Calculated properties

We ran rev-vdW-DF2 on r2SCAN+rVV10 geometries on one Cr atom on free-standing monolayer 1T-PtSe2 with one Pt vacancy (remark: the same calculation in r2SCAN+rVV10 missed its lab check; may not be converged; the atom pulls one of the sheet's from its place; a much deeper state that heals the lattice may be missing) and found that its binding energy at the most stable site, relative to the free atom (positive = bound) is 6.90 eV and its relative energy of the deepest site (zero: adatom on pristine sheet) is -5.27 eV.
When the production of NSi2H6⁻ plus InCl2 by dissociative attachment of a free electron to vapor-phase InCl2(NSi2H6) is calculated with r2SCAN-D4//ωB97X-D3(BJ) (remark: not checked against measurements), the thermodynamic threshold energy at 0 K is 0.06 eV.
We ran PBE0-D3(BJ)//ωB97X-D3(BJ) on gaseous Rh(MeCp)2 (name: bis(methylcyclopentadienyl)rhodium) (remark: not checked against measurements; a ground state's spin is unsure) and found that its electron affinity E(optimized neutral) − E(optimized anion) is 0.09 eV and its first VDE of the corresponding monoanion is 0.83 eV.
When Cd on Ga's site in CuAu-ordered GaAlAs2 (P-4m2) (an ordered alloy) is calculated with DFT-r2SCAN, the Q_Bader(Cd), q = -1 is 0.53 e.
We ran RPBE//rev-vdW-DF2 on the dissociation of adsorbed Ni(CH2CHCH2)2 into adsorbed Ni(CH2CHCH2)(CH2CHCH) and H on the Ni/Si-terminated NiSi(111) surface and found that its transition-state energy relative to the adsorbed reactant is 1.26 eV and its transition-state energy relative to the gas-phase reactant is -0.53 eV.
When gaseous S(OH)2⁺ (doublet, cation of: dihydroxosulfur) is calculated with ωB97X-D3(BJ), the energy of zero-point vibrations is 0.762 eV, the lowest harmonic frequency is 203 1/cm and the max. harmonic vib. freq. is 3684 1/cm.
When adsorbed Al(CH3CH(CH2)CH3) fragment on the mixed Al–Ir-terminated (110) facet of IrAl is calculated with r2SCAN+rVV10//rev-vdW-DF2 (remark: the same calculation in rev-vdW-DF2 missed its lab check), the energy of formation from Al(s), CH4(g) and H2(g) is 0.63 eV.
We ran r2SCAN on HSE06 geometries on a missing Si atom in sinoite (Si2N2O) (charge +1, spin 1/2, about C1 symmetry, nucleus: Si with 1 O at 1.62 Å and 3 N at 1.72 to 1.73 Å, 3.42 Å from the atom with the most spin) (remark: the state is in doubt) and found that its spin density integrated over the atom's Voronoi cell is 0.001 electrons.